With mBEEF, we obtain for In₂Ga₂S₃Se₃ (space group C2) a calculated band gap E_g of 0.25 eV.

With DFT-HSE06, we obtain for SmCuSb₂ (space group P4/nmm) a density of states N(E) averaged over approximately E_F ± 0.2 eV of 0.505 states/eV per atom, a spin polarization around the Fermi energy of 42.82 % and a highest spin magnetic moment among all atomic sites of 5.716 μ_B.

Calculations on Ca substituting for Gd in GdNi2 (space group Fd-3m) (12.5% Ca) with DFT-PBEsol yield a cell parameter a of 7.076 Å, a ⟨d⟩ from the doped site to its 16 NNs of 2.972 Å and a lattice volume change on a per-atom basis of -0.047 %.

Calculations on the neutral V_Pd defect in a sheet of PdCl₂ (36-atom cell, Pd-rich) with DFT-PBEsol yield an E_form of 1.98 eV.

Calculations on the Mn_Ti defect in TiCoSi (space group P6̄2m) (1 in 9) with DFT-r2SCAN yield a cell parameter a of 5.984 Å, a unit-cell parameter c of 3.677 Å, a ⟨d⟩ from the doped site to its 15 NNs of 2.786 Å and a lattice volume change on a per-atom basis of -0.508 %.

With DFT-PBEsol, we obtain for K replacing Ti in tetragonal strontium titanium trioxide (1 out of 8) a substitutional energy of 13.43 eV.

Calculations on Ag₂In₂Se₃S (space group Pc) with WC (remark: doubtful: the gap is so narrow that the bands may be inverted) yield a hole effective mass m_h* harmonically averaged over directions of 0.131 m₀.

With DFT-r2SCAN, we obtain for a PtNi₂(100) slab (space group C2/m) (11.6 Å film) an E_vac − E_F of 4.58 eV.